Computed values

1. O-deficient site (V_O) with 2 F added, close to the a-HfO<sub>2</sub>/a-SiO<sub>2</sub> interface, at a depth of 2.7 Å in amorphous HfO<sub>2</sub> from interface 1: r2SCAN (remark: one site in one model; includes a wider rearrangement of the stack; not checked against measurements) E<sub>bind</sub>(2 F) referenced to free atoms, positive for binding, q = 0 for both initial and final states 12.72 eV, energy required to remove 2 F as free atoms, with E<sub>F</sub> at the CBM of amorphous HfO<sub>2</sub> 12.72 eV